Calculated properties

Within HSE06 (partly with r2SCAN force constants) + T-matrix and Boltzmann transport, Er on In's site in zinc-blende InP [F-43m] (neutral) (remark: the same calculation in r2SCAN missed its lab check) is found to have a kL (300 K, defect conc. 1e17 cm⁻³) of 71.2 W/m-K, a phonon thermal conductivity at 300 K and a defect density of 1 × 10¹⁸ cm⁻³ of 67.3 W/m-K, a lattice heat conductivity for 1 × 10¹⁹ defects per cubic centimeter at 300 K of 50.3 W/m-K, a lattice contribution to the thermal conductivity at 300 K with 1 × 10²⁰ defects per cm³ of 28.2 W/m-K and a phonon thermal conductivity at 300 K and a defect density of 1 × 10²¹ cm⁻³ of 12.4 W/m-K.

As substituting for O (As_O) in bromellite (BeO) (charge -1, no free-carrier scattering, 1e20 defects/cm³) was studied in r2SCAN + T-matrix and Boltzmann transport (remark: this method missed its lab check on dopants that give free carriers; the defect's scattering is probably a little low; the change in the bonds probably reaches beyond the atoms calculated), where its lattice thermal conductivity perpendicular to the c axis at 300 K equals 130 W/m-K and its lattice contribution to the thermal conductivity in the c direction at 300 K equals 140 W/m-K.

P substituting for Ga (P_Ga) in GaAs (charge +2, no free-carrier scattering, 1e20 defects/cm³) was studied in r2SCAN + T-matrix and Boltzmann transport (remark: this method missed its lab check on dopants that give free carriers; the defect's scattering is probably a little low), where its phonon thermal conductivity at 300 K with defect-induced force-constant changes but no mass difference equals 34.1 W/m-K.

Within PBEsol (partly with r2SCAN force constants) + T-matrix and Boltzmann transport, Ir substituting for C (Ir_C) in 4H-SiC [#186] (4H polytype, quasi-cubic (k) C site, charge +1, no free-carrier scattering, 1e20 defects/cm³, averaged over directions) (remark: the same calculation in r2SCAN missed its lab check on dopants that give free carriers; the defect's scattering is probably a little low; from a small supercell, whose images affect the defect strongly) is found to have a lattice thermal conductivity at 300 K with a boundary scattering length of 20 nm of 24.2 W/m-K, a lattice thermal conductivity at 300 K with a boundary scattering length of 100 nm of 52.3 W/m-K and a lattice thermal conductivity at 300 K with a boundary scattering length of 1000 nm of 86.5 W/m-K.

Within r2SCAN + T-matrix and Boltzmann transport, interstitial Mg (Mgᵢ) in C [#227] (neutral, 1e20 defects/cm³) (remark: this method missed its lab check) is found to have a lattice thermal conductivity at 300 K with a boundary scattering length of 20 nm of 53.5 W/m-K, a lattice thermal conductivity at 300 K with a boundary scattering length of 100 nm of 117 W/m-K and a lattice thermal conductivity at 300 K with a boundary scattering length of 1000 nm of 197 W/m-K.

Within HSE06 (partly with r2SCAN force constants) + T-matrix and Boltzmann transport, Er substituting for Ga (Er_Ga) in ZnInGaO₄ [#160] (ordered model, neutral, 1e20 defects/cm³) (remark: the same calculation in r2SCAN missed its lab check; the real, disordered material conducts heat much less well) is found to have a lattice thermal conductivity perpendicular to the c axis at 300 K of 22.4 W/m-K and a lattice contribution to the thermal conductivity in the c direction at 300 K of 17.1 W/m-K.

As substituting for Al (As_Al) in alpha-Al₂O₃ (charge -2, As relaxed off the site, no free-carrier scattering, 1e20 defects/cm³, averaged over directions) was studied in r2SCAN + T-matrix and Boltzmann transport (remark: this method missed its lab check on dopants that give free carriers), where its lattice thermal conductivity at 300 K with defect scattering from the mass difference only equals 33.8 W/m-K.

Within PBEsol (partly with r2SCAN force constants) + T-matrix and Boltzmann transport, a substitutional Y dopant (Y_Si) in Si (charge -1, Y relaxed off the site, no free-carrier scattering, 1e20 defects/cm³) (remark: the same calculation in r2SCAN missed its lab check on dopants that give free carriers; from a small supercell, whose images affect the defect strongly; rough, as it relaxed to another structure than r2SCAN's; that move may be an artifact of one k-point; rough, as its distortion may be an artifact of one k-point) is found to have a lattice thermal conductivity at 300 K with defect scattering from the mass difference only of 77.2 W/m-K and a phonon thermal conductivity at 300 K with defect-induced force-constant changes but no mass difference of 45.5 W/m-K.

Aluminum vacancies in AlAs (charge -3, no free-carrier scattering, 1e20 defects/cm³) was studied in HSE06 (partly with r2SCAN force constants) + T-matrix and Boltzmann transport (remark: the same calculation in r2SCAN missed its lab check on dopants that give free carriers; the defect's scattering is probably a little low; the change in the bonds probably reaches beyond the atoms calculated; a lower structure may have been missed; this charge state may not be the stable one), where its lattice thermal conductivity at 300 K with a boundary scattering length of 20 nm equals 6.07 W/m-K, its lattice thermal conductivity at 300 K with a boundary scattering length of 100 nm equals 11.1 W/m-K and its lattice thermal conductivity at 300 K with a boundary scattering length of 1000 nm equals 18.5 W/m-K.

P on Si's site in β-Si3N4 [P63/m] (charge +1, no free-carrier scattering, 1e20 defects/cm³) was studied in HSE06 (partly with r2SCAN force constants) + T-matrix and Boltzmann transport (remark: the same calculation in r2SCAN missed its lab check on dopants that give free carriers; the defect's scattering is probably a little low; this method makes the pure crystal's conductivity far too high), where its lattice thermal conductivity perpendicular to the c axis at 300 K equals 131 W/m-K and its lattice contribution to the thermal conductivity in the c direction at 300 K equals 298 W/m-K.

Within r2SCAN + T-matrix and Boltzmann transport, P substituting for Ga (P_Ga) in α-Ga₂O₃ (charge +2, no free-carrier scattering, 1e20 defects/cm³) (remark: this method missed its lab check on dopants that give free carriers; the defect's scattering is probably a little low) is found to have a lattice thermal conductivity perpendicular to the c axis at 300 K of 14.7 W/m-K and a lattice contribution to the thermal conductivity in the c direction at 300 K of 15.6 W/m-K.

Within PBEsol (partly with r2SCAN force constants) + T-matrix and Boltzmann transport, interstitial Cu (Cuᵢ) in zinc blende GeSi (ordered model, charge +1, no free-carrier scattering) (remark: the same calculation in r2SCAN missed its lab check on dopants that give free carriers; the real, disordered material conducts heat much less well) is found to have a kL (300 K, defect conc. 1e17 cm⁻³) of 107 W/m-K, a phonon thermal conductivity at 300 K and a defect density of 1 × 10¹⁸ cm⁻³ of 98.1 W/m-K, a lattice heat conductivity for 1 × 10¹⁹ defects per cubic centimeter at 300 K of 77.3 W/m-K, a lattice contribution to the thermal conductivity at 300 K with 1 × 10²⁰ defects per cm³ of 42.9 W/m-K and a phonon thermal conductivity at 300 K and a defect density of 1 × 10²¹ cm⁻³ of 17.7 W/m-K.